| Compound | Symmetry | Case | Method | Remark | Result |
|---|---|---|---|---|---|
| zinc blende mercury selenide | F-43m, #216 | selenium-site phosphorus (P_{Se}), substituted fraction x = 1/27 | r2SCAN+SOC | doubtful: it includes the strain energy of another functional's geometry | energy of substitution 1.17 eV |
| monoclinic CsKP2Zn2 | C2/m, #12 | - | GGA-PBEsol | - | mean atomic volume 25.6 Å³ per atom |